## reaction Co(tmeda)(CH3)Cl* → Co(tmeda)Cl* + CH3* on Al/Co-terminated CoAl(110), tmeda: tetramethylethylenediamine
optB88-vdW//rev-vdW-DF2 results
remark: the same calculation in rev-vdW-DF2 missed its lab check
activation energy from the adsorbed reactant: 0.04 eV

## gas-phase DI channel e⁻ + SiH3(NH2) → 2e⁻ + SiH2(NH2)⁺ + H
ωB97M-V//ωB97X-D3(BJ) results
remark: not checked against measurements
thermodynamic energy threshold E_thr at 0 K: 10.44 eV